O2 adsorption complex on clean Ni(111), not dissociated, surface concentration 1.20E14 cm-2 | rev-vdW-DF2 (remark: at best metastable, as a reacted form is lower in r2SCAN+rVV10) | shortest bond from adsorbate O to surface Ni: 1.81 Å